FeScSbO6 in P312 by GGA-PBE → largest atomic moment 1.54 μB, magnetisation 0.23 T, size of the spin polarisation at Fermi level 100 %, lead of parallel spins over the best other order 2.2 meV per magnetic atom
FeVTe3 in P21/m by r2SCAN+rVV10 → volume 26.0 Å³/atom
barium metatitanate in P41 by GGA-PBE → formation energy -3.10 eV/atom [expt.: BaTiO3 (P4mm): formation enthalpy -1659.8 kJ/mol (298 K)]
CrV2O5 in C2/c by r²SCAN → formation energy -2.59 eV/atom
manganese(III) orthophosphate in C2/c by r²SCAN → density 3.78 g/cm³, energy above competing phases -46 meV/atom, cohesive energy 5.29 eV/atom [expt.: MnPO4 (purpurite, Pnma): density 3.4 g/cm³]
SrNi3P3 in Pm-3n by r²SCAN → density 5.04 g/cm³, energy above competing phases 97 meV/atom, cohesive energy 4.38 eV/atom, states at Fermi level 0.60 per eV per atom
RuRh2AgZn4 in I4/mmm by r²SCAN → shear modulus 67.4 GPa, Young's modulus 179 GPa
NaV2HSe2 in C2/m by HSE06 → volume 18.4 Å³/atom
Mg5S3Cl4 in C2/m by r²SCAN → density 2.43 g/cm³, energy above competing phases 34 meV/atom, cohesive energy 3.77 eV/atom
iron monoxide in C2/c, element: Fe by PBEsol+U+V → mean U by linear response 6.70 eV, mean V to the ligands by linear response 0.80 eV, d share of the valence-band top by PBEsol+U+V 35 %
NaMgBi in P4/nmm by r2SCAN+rVV10 → computed least direct gap 0.76 eV
chalcopyrite CaGeN2 by r²SCAN → density 4.45 g/cm³, cohesive energy 4.68 eV/atom
LiMgTiOsO6 in R3 by r2SCAN+U → computed band gap 1.24 eV
CsYBr3 in P63/mmc by HSE06 → computed least direct gap 0.35 eV
Co2(AsO4)F in I41/amd by r2SCAN+U → largest altermagnetic splitting 0.41 eV, mean altermagnetic splitting 0.051 eV, lead of the best altermagnetic order over the best other 0.7 meV per magnetic atom
MgCuBe in Imma by r²SCAN → bulk modulus 99 GPa